Computed values

Al₃V (I4/mmm), D022 structure
functional: r2SCAN + defect scattering theory
remark: not checked against measurements; only the initial slope, as a whole at.% may add far less; it's magnetic in only some functionals
residual resistivity rise per at.% of V above stoichiometry, dilute limit, excess V replacing Al on the 2b Wyckoff site: 86.7 μΩ cm